| compound | space group | system | theory | remark | result |
|---|---|---|---|---|---|
| Nb3W5 | Im-3m | - | PET-MAD-S 1.6 (machine-learned potential) | - | lowest ω_opt(Γ) (< 0 if imaginary) 116.2 cm-1 |
| KMg2Cd2P3 | R-3m | on the lattice of KMg2Cd2As3 | PET-OMat-S (machine-learned potential) | - | lowest ω_opt(Γ) (< 0 if imaginary) 45.03 cm-1 |
| CrB-type zirconium monosilicide | - | +2.4% uniaxial deformation along [010] | DFT-PBEsol | - | lowest ω_opt(Γ) (< 0 if imaginary) 157.1 cm-1 |
| I₆LuSb | No. 5 | (001)-plane biaxial strain: -1% | r2SCAN+D3(BJ) | - | lowest ω_opt(Γ) (< 0 if imaginary) 37.41 cm-1 |
| AlZn₃ | No. 12 | (010)-plane biaxial strain: +2% | DFT-HSE06 | - | lowest ω_opt(Γ) (< 0 if imaginary) 76.18 cm-1 |
| MnZn₅ | No. 65 | - | PET-OMat-S (machine-learned potential) | - | lowest ω_opt(Γ) (< 0 if imaginary) 105.8 cm-1 |
| Br₃FHRb₅ | No. 8 | - | SevenNet-l3i5 (machine-learned potential) | - | lowest ω_opt(Γ) (< 0 if imaginary) 26.62 cm-1 |
| ZrNiSi4 | R-3m | - | DFT-PBEsol | - | lowest ω_opt(Γ) (< 0 if imaginary) 129.9 cm-1; basal-plane resistivity due to electron-phonon scattering at 300 K 40.98 μΩ cm; 300 K lattice-scattering resistivity along c 16.45 μΩ cm; λ_ep 0.235; average distance an electron travels between collisions at 300 K 10.36 nm |
| LaY2Cu | P4mm | - | SevenNet-l3i5 (machine-learned potential) | - | lowest ω_opt(Γ) (< 0 if imaginary) 47.01 cm-1 |
| ordered Hf₀.₅Ti₀.₅SnC₂ | No. 156 | (11-20)-plane biaxial strain: -1% | DFT-PBEsol | - | lowest ω_opt(Γ) (< 0 if imaginary) 56.77 cm-1 |
| GaSnSb | P-3m1 | -3% uniaxial strain along [1-100] | DFT-r2SCAN | - | lowest ω_opt(Γ) (< 0 if imaginary) 31.31 cm-1 |
| AgAlSc₂ | No. 123 | lattice fixed to that of Sc₂CuAl | PET-OMat-S (machine-learned potential) | - | lowest ω_opt(Γ) (< 0 if imaginary) 136.6 cm-1 |
| nickel metaphosphate | No. 12 | lattice fixed to that of NiV₂O₆ | DFT-r2SCAN | doubtful: it relaxed to a cell whose proportions differ from the given one's by over 8% | lowest ω_opt(Γ) (< 0 if imaginary) -256.3 cm-1 |
| ordered HgSn₀.₅Ge₀.₅As₂ | No. 121 | - | DFT-r2SCAN | - | lowest ω_opt(Γ) (< 0 if imaginary) 13.47 cm-1 |
| CSi₇ | No. 38 | sheared by +3.38% between the [100] and [001] axes | GFN1-xTB (tight binding) | doubtful: this method may have relaxed the cell to another structure than the given one | lowest ω_opt(Γ) (< 0 if imaginary) 95.05 cm-1 |
| GaAlS2Se | Cm | - | PET-OMAD-S (machine-learned potential) | - | lowest ω_opt(Γ) (< 0 if imaginary) 77.03 cm-1 |
| MnV₄W | No. 216 | - | MACE-MPA-0 (machine-learned potential) | - | lowest ω_opt(Γ) (< 0 if imaginary) 113.1 cm-1 |
| CuGaSeTe | No. 24 | (100)-plane biaxial strain: +1.6% | DFT-PBEsol | - | lowest ω_opt(Γ) (< 0 if imaginary) 58.32 cm-1 |
| wurtzite magnesium telluride | No. 186 | (0001)-plane biaxial strain: +0.75% | DFT-HSE06 | - | lowest ω_opt(Γ) (< 0 if imaginary) 41.98 cm-1 |
| Al₃In₃NP₅ | No. 156 | P = 4.5 GPa | PET-OMat-S (machine-learned potential) | - | lowest ω_opt(Γ) (< 0 if imaginary) 35.34 cm-1 |
| C₃Si₂Ti | No. 186 | - | DFT-r2SCAN | - | lowest ω_opt(Γ) (< 0 if imaginary) 57.99 cm-1; lattice thermal conductivity (κ_xx + κ_yy + κ_zz)/3 at 300 K 123.9 W m⁻¹ K⁻¹; lattice thermal conductivity perpendicular to the c axis at 300 K 159.6 W m⁻¹ K⁻¹; phonon thermal conductivity along the c-axis at 300 K 52.44 W m⁻¹ K⁻¹; κ_l,avg (300 K, no isotope scattering) 139.9 W m⁻¹ K⁻¹ |
| SrNbSbO6 | Cm | - | DFT-r2SCAN | - | lowest ω_opt(Γ) (< 0 if imaginary) 107.5 cm-1; mean clamped-ion dielectric constant 3.659; polarization-averaged long-wavelength refractive index 1.913 |
| SiSe2 | C2221 | - | DFT-PBEsol | - | lowest ω_opt(Γ) (< 0 if imaginary) -33.79 cm-1; mean clamped-ion dielectric constant 6.955; polarization-averaged long-wavelength refractive index 2.637 |
| Zr2AgGa | Pmm2 | - | PET-MAD-S 1.6 (machine-learned potential) | doubtful | lowest ω_opt(Γ) (< 0 if imaginary) 15.89 cm-1 |